Calculated properties

Compound & System & Method & Remark & Result \\
\hline
Ag_ad on free-standing ML 2H-MoSe$_2$ & - & r2SCAN+rVV10 & not checked against measurements & binding energy of the free neutral atom to the sheet (positive if bound) 0.85 eV \\
AlN (aluminum nitride) & Ru atom occupying an Al lattice site & DD-RSH-CAM & - & ZPL energy for hole capture by the 0 charge state 3.23 eV; relaxation energy for hole capture in charge state 0 0.80 eV; average phonon energy for hole capture in charge state 0 83 meV; HR factor S, lower limit (h⁺ capture, charge state 0) 9.6; classical barrier height E$_b$ for nonradiative h⁺ capture at q = 0 1.84 eV; PL peak position for radiative hole capture by the 0 charge state 2.43 eV \\
Si$_4$O$_5$N$_2$/Si(001) interface with a nearby oxygen vacancy & 4.7 Å into a-Si$_4$O$_5$N$_2$ from interface 1, 2 Si neighbors (E$_F$ = E$_{VBM}$ of Si, μ set by O$_2$ molecules) & hybrid DFT (HSE06) & one site in one model; the defect moves or rebonds away from this site; probably a metastable form; not converged with the cell's size; not checked against measurements & defect formation energy in charge state +2 6.22 eV \\
aqueous conversion of [Ru(C3H6NO2)(H2O)4]²⁺ (octahedral, doublet, ligand bound by 1 amine N and 1 carboxyl O) to [Ru(C3H7NO2)(OH)(H2O)4]²⁺ (octahedral, doublet, ligand bound by 1 carboxyl O, protonated at amine N) & balanced by liquid water; ligand, in any protonation state: L-alaninate & ωB97M-V/SMD//B3LYP-D4 with no outer waters & not checked against measurements & standard Gibbs energy change (ΔG°, 25 °C) 24.9 kJ mol⁻¹ \\